First-principles data

We ran r²SCAN on Na on the Ga site in Ga$_{7}$AlAs$_{8}$ (F$\bar{4}$3m, no. 216) (ordered-alloy host, Wyckoff position 24g, coordinated by 4 As atoms (mean bond length 2.46 Å)) (remark: a lower state may be missing) and found that its number of unpaired electrons per defect of charge -1 is 1, its number of unpaired electrons per defect of charge -2 is 0.0 and its m$_{loc}$(Na), q = -1, PAW-sphere projection is 0.01 μ_B.

When Hf on the In site in InAl$_{3}$P$_{4}$ (P$\bar{4}$3m, no. 215) (alloy with ordered site occupancies) is calculated with r²SCAN, the number of unpaired electrons per defect of charge +1 is 0.0 and the number of unpaired electrons per defect of charge 0 is 1.

We ran r²SCAN on interstitial N in InAl3As4 (P-43m) (an ordered alloy) (remark: the spin is unsure; a lower state may be missing) and found that its number of unpaired electrons per defect of charge 0 is 1, its number of unpaired electrons per defect of charge -1 is 0.0, its number of unpaired electrons per defect of charge -3 is 0.0 and its m$_{loc}$(N), q = 0, PAW-sphere projection is 0.07 μ_B.

We ran r²SCAN+rVV10 on Au on the Al site in Al$_{4}$Sb$_{3}$As (P$\bar{4}$3m, no. 215) (alloy with ordered site occupancies) (remark: the spin is unsure) and found that its number of unpaired electrons per defect of charge +1 is 1, its number of unpaired electrons per defect of charge -1 is 1, its number of unpaired electrons per defect of charge -2 is 0.0, its m$_{loc}$(Au), q = +1, PAW-sphere projection is 0.10 μ_B and its m$_{loc}$(Au), q = -1, PAW-sphere projection is 0.13 μ_B.